Computed values

adsorbate-free W (110) facet, surface W atom (bonded to 10 W, and to N of the adsorbate; 0.1 Å above the adsorbate-free surface's top heavy atom; one of 4 alike) beside the adsorbed product of the step N2H4 → NH2* + NH2* (N2H4 dissociates at its N-N bond), adsorbed at an areal density of 0.88/nm² | RPBE ΔSCF on r2SCAN+rVV10 geometries (remark: its lab check passed, but had no case like this; the product may have lower forms) | core-level W 4f7/2 binding energy (from the Fermi level, calibrated to one measured line) 31.21 eV | core-level W 4f7/2 binding-energy shift (relative to the substrate's own line) -0.18 eV